compound & space group & case & functional & remark & result \\
\hline
TlCu$_{3}$Se$_{2}$ & C2/m & - & MACE-MPA-0 (machine-learned potential) & - & volume per atom 20 Å3/atom \\
Ru3RhPt2 & P3m1 & (11-20) surface, 5.4 Å film & DFT-HSE06 & - & average DOS within approximately ±0.2 eV of the Fermi level 0.992 states/eV per atom \\
Ti$_{3}$Ta$_{3}$Ge$_{4}$ & C2 & neutral Ge-on-Ta antisite (6-fold site), 30-atom supercell & DFT-HSE06 & - & average DOS within approximately ±0.4 eV of the Fermi level 0.351 states/eV per atom \\
IrNi$_{3}$Si$_{4}$ & R3 & neutral missing Ir atom, 32-atom cell, μ$_{i}$ = μ$_{i}$(pure element) & MACE-MPA-0 (machine-learned potential) & - & formation energy E$_{f}$ 1.7 eV \\
Nb$_{4}$BSi & P4/mcc & (101) facet, 3.8 Å slab & DFT-r2SCAN & - & average nearest-neighbor distance 2.340 angstrom; vertical distance between the film's topmost and bottommost nuclei 2.464 angstrom; shortest nearest-neighbor distance 1.822 angstrom \\
Mg$_{3}$Gd$_{2}$Ni$_{2}$ & Cmmm & - & PET-OMat-S (machine-learned potential) & without LO-TO splitting & maximum zone-center phonon frequency (no LO-TO splitting) 213 cm-1 \\
RbAg$_{3}$Te$_{2}$ & C2/m & - & DFT-r2SCAN & - & volume per atom 37 Å3/atom \\
Sc3VRu4 & P4/mmm & - & DFT-r2SCAN & - & E$_{form}$ -0.6 eV per atom \\
AuBi & P6$_{3}$/mmc & - & PET-OMat-S (machine-learned potential) & - & volume per atom 26 Å3/atom \\
La$_{2}$OS$_{2}$ & Cmc2$_{1}$ & - & DFT-r2SCAN & - & effective mass of electrons 0.67 m_0 \\
MgTe & R3m & Ca replacing Mg (site 1 of 3), 1 in every 21 substituted & DFT-HSE06 & - & unit-cell parameter a 4.597 angstrom; c 33.66 angstrom; average distance from the dopant site to its 4 nearest neighbors 3.023 angstrom; lattice volume change on a per-atom basis 1.355 % \\
CrNbCN & R3m & - & PET-OMat-S (machine-learned potential) & - & volume per atom 10 Å3/atom \\